DFT results

Q: What does PBEsol+SOC give for a sheet of Ca2MnI6 (R-3) (2 layers)?
A: The magnetization M is 0.56 μ_B/atom.

Q: What does MS0 give for a neutral Sn-on-Se antisite (7-fold site) in Cs2SrSn2Se4 (C2/m) (27-atom cell, from the pure elements) (remark: doubtful: it includes the strain energy of another functional's geometry)?
A: The defect formation enthalpy ΔHf is 3.64 eV.

Q: What does rev-vdW-DF2 give for TeSe5(100) (C2) (t_film = 21.1 Å)?
A: The theoretical electronic band gap is 0.46 eV.

Q: What does r2SCAN give for the (010) face of yttrium scandium indium nitride YScIn2N4 (P21/m) (t_film = 6.6 Å)?
A: The E_vac − E_VBM is 4.19 eV.

Q: What does HSEsol give for B2 AlCo?
A: The density of states N(E) averaged over approximately EF ± 0.4 eV is 0.257 states/eV per atom.

Q: What does LDA give for Al3PAs2 (Cmc21) (remark: doubtful)?
A: The conduction-band effective mass is 0.31 mₑ.

Task: estimate the r2SCAN+D4 result for neutral H in an interstitial position (H_i) in ZnSb2Te (R3m) (28-site supercell).
Answer: theoretical E_gap (HOMO-LUMO) 0.000 eV

Task: estimate the r2SCAN result for the (0001) face of VMo4 intermetallic (R-3m) (t_film = 8.9 Å).
Answer: work function φ 3.95 eV